DFT results

1. cubic AlIr (space group #221), Cu randomly substituted for Al, 2.8 defects per 100 lattice sites, i.e. 6% of the Al sublattice, static lattice, directionally averaged: PBEsol + Kubo-Greenwood (remark: not checked against measurements; the extrapolation to zero broadening is over 20% unsure; spin-orbit coupling, which is left out, would probably raise it) residual resistivity 16.5 μΩ cm, residual resistivity per defect concentration 5.8 μΩ cm per % of sites
2. HfF4(100) facet, reaction Hf* + 4 F* + 4 Si(CH3)3(OCH3)(g) → Hf vacancy + Hf(OCH3)4(g) + 4 SiF(CH3)3(g) at a top Hf atom (originally bonded to 6 F), 1.52 nm² supercell: HSE06-D3(BJ)//r2SCAN+rVV10 (remark: r2SCAN+rVV10 missed its lab check on which materials etch) overall reaction energy per atom removed 2.90 eV
3. process e⁻ + P(CF3)2 → P(CF3)⁻ + CF3 (DEA, gas phase): ωB97M-V//ωB97X-D3(BJ) (remark: not checked against measurements) thermochemical threshold energy at 0 K 1.00 eV
4. wurtzite-type AlN with magnesium substituted on 8.33% and zirconium on 8.33% of the cation sites, (0001) thin film under 0% biaxial strain, one quasirandom Al40Mg4Zr4N48 supercell: PBEsol (remark: the same calculation in r2SCAN+rVV10 missed its lab check) optical permittivity perpendicular to c 4.98, optical permittivity along c 5.28
5. elementary step CH3NC(CH3)N* + * → CH3C(N)NCH2* + H* on Cu(111): r2SCAN+rVV10//rev-vdW-DF2 (remark: not checked against measurements) reaction energy (each species adsorbed separately) 0.72 eV
6. gaseous Al(iBu)3, name: triisobutylaluminium (TIBA): ωB97X-D3(BJ) Al-C distance (center to ligand) 1.964 Å, C-Al-C angle 120 degrees
7. H2S adsorbate on the clean (111) surface of nickel, molecular adsorption, coverage 1.20 nm⁻²: r2SCAN+rVV10 (remark: at best metastable, as a reacted form is lower in r2SCAN+rVV10) shortest bond from adsorbate S to surface Ni 2.16 Å, largest change in S-H bond length on adsorption 0.020 Å
8. rock-salt magnesium oxide, Ni at an interstitial site, zero net charge: PBEsol (partly with r2SCAN force constants) + T-matrix (remark: not checked against measurements; rough, as an atom is too loosely held to be harmonic) resonant phonon-scattering frequency 1.3 THz